DFT results

Q: What does rev-vdW-DF2 give for the reaction CH2NH2* → CH2* + NH2* on Si/Ti-terminated C54-TiSi2(131) (axes a < b < c)?
A: The r(C···N) of the scissile bond in the transition structure is 1.98 Å, the ν‡ (magnitude of the imaginary frequency, fixed slab) is 445 1/cm, the Bader charge on the adsorbate in the transition state (net) is -1.02 e and the zero-point energy correction to the forward activation energy is -0.14 eV.

Task: estimate the harmonic transition-state theory on optB88-vdW//rev-vdW-DF2 result for CH3C(ads) → CH2C(ads) + H(ads) on Si-terminated tetragonal MoSi2(112) (remark: the same calculation in rev-vdW-DF2 missed its lab check on barriers; the surface itself rearranges).
Answer: base-10 logarithm of the per-site reverse rate constant in s⁻¹ at 300 °C and unit coverages 3.6

Q: What does ωB97M(2)//PBE0-D3(BJ) give for the gas-phase reaction Al(CH3)2Cp → Al(CH3)Cp + CH3 (remark: not checked against measurements)?
A: The reaction enthalpy at 298 K is 328.7 kJ mol⁻¹.

Q: What does r2SCAN-D4//ωB97X-D3(BJ) give for the gas-phase ion-pair formation e⁻ + Ge(OMe)4 → Ge(OMe)3⁻ + OCH3⁺ (rearranged) + e⁻ (remark: not checked against measurements)?
A: The 0 K thermochemical limit for the reaction is 8.55 eV.